With rev-vdW-DF2, we obtain for SiF2N(CH3)2* → SiFN(CH3)2* + F* on the Si/Ti-terminated C54-TiSi2(131) surface (lattice parameters a < b < c) a r(Si···F) of the scissile bond in the transition structure of 2.17 Å, a rigid-slab imaginary frequency at the first-order saddle point, given as a positive number of 153 cm^-1, a net Bader charge on the adsorbate in the activated complex of -0.61 e and a zero-point energy contribution to the forward activation barrier of -0.02 eV.
Calculations on a Ga atom (bonded to 4 O; to 5 O without the defect; 3.73 Å from the defect) at an O vacancy with one H 3.9 Å away (charge +1; as H on metal; the missing O was bonded to 3 Ga; the metals nearest to the vacant site are Ga at 1.8 Å, Ga at 2.1 Å, Ga at 2.4 Å, Ga at 2.9 Å and Ga at 3.2 Å) in amorphous Ga-Zn-O with Ga:Zn = 5:1 with HSE06 on r2SCAN geometries (remark: such values missed their lab check; a learned potential made the glass) yield a ⁷¹Ga C_Q of 16.2 MHz.
With HSE06 ΔSCF on r2SCAN+rVV10 geometries, we obtain for an O atom (in C6H17HfN2O; bonded to H and Hf, and to Zr of the surface) of the adsorbed product of the step O-Hf(NEtMe)3* + H2O → O-Hf(NEtMe)2(OH)* + HNEtMe (earlier: Hf(NEtMe)4 binds at O-H and loses NEtMe as HNEtMe) on hydroxylated (-111) surface of monoclinic ZrO2 with 4.5 bridging OH groups per nm² (adsorbed at a surface density of 0.75 × 10¹⁴ per cm²) (remark: its lab check passed, but had no case like this; the product may have lower forms) a binding energy Eb of the oxygen 1s level with respect to the vacuum level of the surface without adsorbates (calibrated to one measured line) of 536.79 eV and a binding energy offset of the oxygen 1s photoemission peak from the substrate's own peak of 2.15 eV.
Calculations on a nickel-on-aluminum substitution in alpha-aluminum(III) oxide (total magnetic moment 2 μB for q = -1 and 1 μB for q = -2) with HISS + one-dimensional multiphonon theory with HSE06 coupling (remark: the carrier changes its orbital on the way; from an extrapolated curve; other routes probably dominate; depends on where the coupling is taken; such values missed their lab check badly, and real capture can be far faster) yield an electron capture cross-section σn at 300 K via direct multiphonon emission, defect charge q = -1 before capture of 3.1e-19 cm².
Calculations on oxygen-vacancy–nitrogen complex near the interface of an amorphous ZrO2 film on amorphous Al2O3 (within non-crystalline Al2O3, 0.1 Å from interface no. 1) with HSE (remark: one site in one model; this method missed its lab check) yield a Fermi contact coupling of 14N at the atom carrying the most spin, charge state +2 of 28.1 MHz.
With r2SCAN-D4//ωB97X-D3(BJ), we obtain for the product complex of the gas-phase protolysis Ni(CH2CHCH2)Cp + CH3CH(CH3)OH → Ni(CH3CH(CH3)O)Cp + CH3CHCH2 (singlet) (remark: not checked against measurements) a relative enthalpy ΔH at 298 K (isolated reactants taken as zero) of -11.1 kJ/mol.
Calculations on In2O3 (Ia-3) with Se on 3.12% of the In sites (9.5×10²⁰ cm⁻³) (periodic array of neutral dopants, site beside 6 O, at the undoped r2SCAN lattice, site symmetry 1, no spin-orbit coupling) with HSE06 on r2SCAN geometries (remark: not checked against measurements; another form is close in energy, and other methods may prefer it) yield an EF − EC of 1.079 eV.
With r²SCAN, we obtain for an O atom (bonded to 2 In and 2 Zn; 3.44 Å from the defect) at an O vacancy with one H 3.5 Å away (charge -1; as H on metal; the missing O was bonded to 1 In and 2 Ga; the metals nearest to the vacant site are In at 1.5 Å, Ga at 1.7 Å, In at 2.6 Å, Ga at 2.9 Å and Ga at 3.2 Å) in amorphous phase of In-Ga-Zn-O with 1:2:1 cation stoichiometry (remark: such values missed their lab check; a learned potential made the glass; metals trap two of the electrons, and in HSE06 such forms are almost never as stable as charge +1) a ¹⁷O quadrupolar coupling constant C_Q of -2.16 MHz and a quadrupolar asymmetry of 0.52.
Calculations on a complex of a calcium-on-gallium substitution and a manganese-on-gallium substitution in wurtzite gallium mononitride (charge +1, spin 1, about Cs symmetry, nucleus: Ga with 4 N at 1.92 to 2.03 Å, 3.2 Å from the atom with the most spin, mean of 2 alike) with HSE (remark: the isotropic part lacks core polarization) yield a principal value of A(⁶⁹Ga) closest to zero of 25.2 MHz, a gallium-69 hyperfine parameter along the principal axis of second-strongest coupling of 25.5 MHz and a largest-magnitude principal value of the ⁶⁹Ga hyperfine tensor of 31.0 MHz.
With transition-state theory with Eckart tunneling on PW6B95-D3(BJ)//ωB97X-D3(BJ), we obtain for the vapor-phase conversion of NbBr5 and SiCl4 into NbBr4Cl and SiBrCl3 by exchange of ligands (remark: not checked against measurements) a log10 of the bimolecular rate constant in cm³/(molecule·s) at 100 °C (high-pressure limit) of -27.5, a log10 of the bimolecular rate constant in cm³/(molecule·s) at 200 °C (high-pressure limit) of -24.9, a log10 of the bimolecular rate constant in cm³/(molecule·s) at 300 °C (high-pressure limit) of -23.2 and a log10 of the bimolecular rate constant in cm³/(molecule·s) at 400 °C (high-pressure limit) of -22.0.
With r2SCAN on r2SCAN+rVV10 geometries, we obtain for a Sb atom (in C10H28GeO2SbSi2; bonded to 2 Si and Ge) of the adsorbed product of the step O-Ge(OEt)3* + Sb(SiMe3)3 → O-Ge(OEt)2(Sb(SiMe3)2)* + SiMe3(OEt) (earlier: Ge(OEt)4 binds at O-H and loses OEt as EtOH) on low-cristobalite SiO2 (101) facet terminated by single silanols at 4.9/nm² (adsorbed at a surface density of 0.61 × 10¹⁴ per cm²) (remark: the product may have lower forms; less sure, as electrons probably drifted into a level that the hole pulls down) a Bader charge on core-ionised Sb, counting the hole's positive charge of -0.45 e and a ΔN_Bader of the adsorbate (core-hole state minus ground state, overestimates charge transfer) of 0.11.
With r2SCAN+rVV10, we obtain for the reaction N-SiH2(NHtBu)* + NH2 → N-SiH(NHtBu)* + NH3 (hydrogen abstraction by a radical; following N-H* + SiH2(NHtBu)2 → N-SiH2(NHtBu)* + tBuNH2; the grafted Si is bonded to one NH of the surface) on β-Si3N4(0001) terminated with 6.0 NH2 and 6.0 NH groups per nm² (simulation cell of area 1.50 nm²) (remark: charges from the smooth valence density) an AIM charge of the reacting Si atom in the transition structure of 2.80 e, an AIM charge of the reacting H atom in the transition structure of -0.48 e and an AIM charge of the reacting N atom in the transition structure of -0.94 e.
With HSE06 on r2SCAN geometries, we obtain for a Ga atom (bonded to 4 O; 3.77 Å from the defect) at an O vacancy (charge 0; the missing O was bonded to 2 Ga and 1 Zn; nearest metals Ga at 1.7 Å, Ga at 1.7 Å, Zn at 2.8 Å, Ga at 3.2 Å and Ga at 3.3 Å) in amorphous In-Ga-Zn oxide (In:Ga:Zn = 1:3:2) (remark: such values missed their lab check; a learned potential made the glass) a ⁷¹Ga C_Q of -7.4 MHz.
Calculations on a surface Hf atom (bonded to 6 O, and to Cl of the adsorbate; 1.4 Å below the adsorbate-free surface's top heavy atom; Hf-O 2.07 to 2.13 Å, Hf-adsorbate Cl 2.93 Å; one of 2 alike) beside the adsorbed product of the step SiCl3* → SiCl2* + Cl* (earlier: Si2Cl6 dissociates at its bond to SiCl3; SiCl3 = trichlorosilyl) on pristine monoclinic HfO2(-111) (adsorbed at a surface density of 0.76 × 10¹⁴ per cm²) with r2SCAN on r2SCAN+rVV10 geometries (remark: the product may have lower forms) yield a ground-state QTAIM charge of Hf of 2.61 e and a Bader charge on core-ionised Hf, counting the hole's positive charge of 2.74 e.
Calculations on magnesium hopping between interstitial positions in TiB2 (titanium diboride) [No. 191] with RPBE on r2SCAN geometries (remark: not checked against measurements) yield an Em in the (001) plane of 0.72 eV, a 3D migration barrier of 1.49 eV, a relative energy of the true interstitial configuration, referenced to the most stable configuration with the atom on a host site of 0.27 eV and a migration barrier for purely interstitial diffusion, without occupying a host lattice site of 0.45 eV.
Calculations on the reaction CoCp2(g) + 2/3 Si3H8(g) → CoSi2(s) + 5 C2H2(g) + 8/3 H2(g) with r2SCAN+rVV10//rev-vdW-DF2 (remark: this method missed its lab check, putting depositions too far uphill) yield a ΔE_elec of reaction of 9.00 eV, a Gibbs free energy of reaction at 200 °C and 1 bar partial pressure of each gas of 4.43 eV, a Gibbs free energy of reaction at 300 °C and 1 bar partial pressure of each gas of 3.59 eV and a Gibbs free energy of reaction at 400 °C and 1 bar partial pressure of each gas of 2.73 eV.
With ωB97M(2) with measured sublimation enthalpies and rev-vdW-DF2's formation energy of the solid, we obtain for the reaction NiCp(NO)(g) + Al(CH3)3(g) → NiAl(s) + CpH(g) + CO(g) + 1/2 N2(g) + 2 CH4(g) (remark: the same calculation in ωB97M-V missed its lab check) a reaction enthalpy at 298 K of -3.01 eV.
With RPBE on rescaled rev-vdW-DF2 geometries, we obtain for Nb in place of one Ru atom 4.4 Å below the Ru(10-11) surface (remark: the same calculation in rev-vdW-DF2 missed its lab check on pure metals) an E_sub (Nb replacing Ru, solid Nb and Ru as references) of -0.60 eV.
Calculations on vacancy-mediated lanthanum diffusion in TiC (titanium(IV) carbide) [No. 225] (at a Ti lattice site with a paired Ti vacancy, rich limits bounded by the pure elements or by spontaneously forming vacancies, no competing compounds included) with PBEsol on r2SCAN geometries (remark: the same calculation in r2SCAN missed its lab check; a lower path may be missing; diffusion in real samples may be far faster) yield an Ea for diffusion, equilibrium cv, Ti-rich of 6.54 eV and an Ea for diffusion, equilibrium cv, C-rich of 5.87 eV.
Calculations on one adsorbed manganese atom at a step with a triangular microfacet (B type) on the (0001) surface of rhenium with r2SCAN+rVV10 (remark: this method missed its lab check on metal adatoms) yield an atomic adsorption energy at the ascending step edge, relative to the free atom (negative if bound) of -3.783 eV.
With HSE06 on r2SCAN geometries, we obtain for an O atom (bonded to 2 Ga and 1 Zn; 3.07 Å from the defect) at an O vacancy with one H 2.3 Å away (charge -1; as H on metal; the missing O was bonded to 2 Ga and 1 Zn; the metals nearest to the vacant site are Ga at 1.6 Å, Ga at 1.8 Å, Zn at 2.5 Å, Zn at 2.9 Å and Zn at 3.3 Å) in amorphous Ga-Zn-O with Ga:Zn = 1:5 (remark: such values missed their lab check; a learned potential made the glass; metals trap two of the electrons, and in HSE06 such forms are almost never as stable as charge +1) a ¹⁷O quadrupolar coupling constant C_Q of 4.75 MHz.
Calculations on Co on La's site in hexagonal La2O3 [P-3m1] (charge -1, spin 3/2, about C3v symmetry, nucleus: La with 7 O at 2.33 to 2.81 Å, 3.3 Å from the atom with the most spin, mean of 3 alike) with DD-PBE0 on HSE06 geometries (remark: hardly checked against measurements for such a metal; the isotropic part lacks core polarization) yield an isotropic HFCC for lanthanum-139 of 0.09 MHz and an anisotropic HF constant b of ¹³⁹La (defined by A∥ = a + 2b) of 0.27 MHz.
Calculations on the band of the bend of CH bonded to two C and Ru (the 5th highest in wavenumber of 6 such; 7 modes per cell) at the reacting site after the step Ru(EtCp)2 → C14H17Ru* + H* (Ru(EtCp)2 dissociates at a C-H bond of an ethyl's CH3) on Ir(111), with a quarter layer of O in fcc hollows (2×2) (1.0 nm² cell) with GGA-PBEsol (remark: not checked against measurements; the product may have lower forms) yield an out-of-plane IR intensity per cell of 4.7 km/mol.
Calculations on the transition state of the gas-phase oxidative addition MoHCp(CO)2 + SiH2Cl2 → MoH(SiH2Cl)CpCl(CO)2 (S = 0 pathway) with ωB97X-D3(BJ) yield an imaginary frequency ν‡ (absolute value) of 47 cm^-1, an additional inter-reactant H–Si bond distance of 1.75 Å, a H-Si Mayer bond order (extra bond between the reactants) of 0.36 and a sum of Hirshfeld atomic charges Σq over the fragment from reactant 1 of 0.09 e.